With HISS, we obtain for TlLi3 in Fm-3m ((111)-plane biaxial strain: +1%) a density of states within about 0.2 eV of the Fermi level of 0.340 states/eV per atom, a mean Fermi velocity of 9.828 10⁵ m/s, an energy relative to the unstrained cell of 0.696 meV/atom and a mean in-plane stress, positive in tension of 0.624 GPa.

With BLYP, we obtain for IrPtLaGe2 in I-4m2 (remark: doubtful: it relaxed to a cell whose proportions differ from the given one's by over 8%) a density of states within about 0.2 eV of the Fermi level of 0.974 states/eV per atom.

With HSE12, we obtain for NbHfBN in R3m a density of states within about 0.2 eV of the Fermi level of 0.277 states/eV per atom and a mean Fermi velocity of 7.372 10⁵ m/s.

With LAK, we obtain for InAuSe2 in R3m (in the TlInSe2 lattice) a density of states within about 0.2 eV of the Fermi level of 0.324 states/eV per atom and a mean Fermi velocity of 4.299 10⁵ m/s.